DFT results

HfGe$_{2}$O$_{6}$ (C2/c), O vacancy, at (0.13, 0.49, 0.95), Wyckoff 8f by DD-RSH-CAM => (2+/0) CTL above the VBM 4.58 eV, (2+/0) CTL below the CBM 3.55 eV, (0/-) CTL above the VBM 6.78 eV, (0/-) CTL below the CBM 1.36 eV, (-/2-) CTL above the VBM 6.90 eV, (-/2-) CTL below the CBM 1.24 eV
AlSr$_{3}$Sb$_{3}$ (Cmce), C-for-Sb substitution, at (0, 0.21, 0.39), Wyckoff 8f by r2SCAN+rVV10 with HSE06 band edges => (+/-) CTL above the VBM 0.15 eV, (+/-) CTL below the CBM 0.88 eV
NaBa4Sb3O12 (Im-3m), Na on Sb's site by r2SCAN with HSE06 band edges => (-/2-) CTL above the VBM 1.42 eV, (-/2-) CTL below the CBM 2.16 eV, (2-/3-) CTL above the VBM 2.46 eV, (2-/3-) CTL below the CBM 1.12 eV, (3-/4-) CTL above the VBM 2.85 eV, (3-/4-) CTL below the CBM 0.73 eV
sinoite (Si$_{2}$N$_{2}$O), Si vacancy by PBE0 (remark: the host may rearrange around v_Si(-2); v_Si(-3) may not be converged; v_Si can rearrange into a lower defect) => (2-/3-) CTL above the VBM 4.19 eV
hexagonal BN, B vacancy by HSE06 (remark: further charges may be stable; The perfect crystal gains by a distortion that a defect or a carrier set off in another calculation, so it is probably unstable at 0 K, and these numbers are for the undistorted form) => (2+/+) CTL above the VBM 0.09 eV, (2+/+) CTL below the CBM 4.78 eV, (+/-) CTL above the VBM 1.65 eV, (+/-) CTL below the CBM 3.22 eV, (-/2-) CTL above the VBM 4.44 eV, (-/2-) CTL below the CBM 0.44 eV
θ-Al2O3 (C2/m), Si on Al's site next to a vacancy of Al by HSE06 (remark: the host may rearrange around Si_Al–v_Al(0); the host may rearrange around Si_Al–v_Al(-1)) => (0/-) CTL above the VBM 1.23 eV, (0/-) CTL below the CBM 5.34 eV
LiSi$_{2}$N$_{3}$ (Cmc2$_{1}$), P-for-Si substitution by HSE06 => (+/-) CTL above the VBM 4.61 eV, (+/-) CTL below the CBM 1.89 eV, (-/3-) CTL above the VBM 5.56 eV, (-/3-) CTL below the CBM 0.95 eV
Ag2CdSiS4 (Pmn21), interstitial H by HSE06 => (+/-) CTL above the VBM 1.63 eV, (+/-) CTL below the CBM 0.58 eV
DyKS$_{2}$ (R$\bar{3}$m), N-for-S substitution by r2SCAN+rVV10 with HSE06 band edges (remark: 4f levels left out) => (0/-) CTL above the VBM 0.81 eV, (0/-) CTL below the CBM 2.41 eV
MgP$_{2}$ (P4$_{3}$2$_{1}$2), O-for-P substitution, 8b (0.2, 0.72, 0.44) by HSE06 => (+/0) CTL above the VBM 1.15 eV, (+/0) CTL below the CBM 1.00 eV, (0/-) CTL above the VBM 1.32 eV, (0/-) CTL below the CBM 0.83 eV
Y2ZnO4 (C2/m), Al on Zn's site by r2SCAN with HSE06 band edges (remark: further charges may be stable) => (+/-) CTL above the VBM 3.29 eV, (+/-) CTL below the CBM 1.34 eV
m-ZrO$_{2}$, complex formed by a La-for-Zr substitution and a F interstitial by r²SCAN (remark: La_Zr–F_i(+1) can rearrange into a lower defect; the host may rearrange around La_Zr–F_i(+1); a lower state of La_Zr–F_i(+1) may be missing; the host may rearrange around La_Zr–F_i(0)) => (+/0) CTL above the VBM -0.08 eV
Zn$_{4}$TeSe$_{3}$ (R3m), H interstitial by DD-RSH-CAM => (+/-) CTL above the VBM 1.16 eV, (+/-) CTL below the CBM 0.85 eV
CdLi$_{2}$SiS$_{4}$ (Pmn2$_{1}$), Li antisite on the Si site by HSE06 (remark: further charges may be stable) => (3+/+) CTL above the VBM 0.68 eV, (3+/+) CTL below the CBM 3.18 eV, (+/-) CTL above the VBM 1.75 eV, (+/-) CTL below the CBM 2.12 eV, (-/3-) CTL above the VBM 2.76 eV, (-/3-) CTL below the CBM 1.10 eV
tetragonal Cu$_{2}$S, O-for-S substitution by r2SCAN with HSE06 band edges => (0/2-) CTL above the VBM 1.61 eV, (0/2-) CTL below the CBM 0.13 eV
double perovskite ScCa$_{2}$SbO$_{6}$, Sc antisite on the Ca site by r2SCAN with HSE06 band edges (remark: further charges may be stable) => (+/-) CTL above the VBM 4.76 eV, (+/-) CTL below the CBM 1.03 eV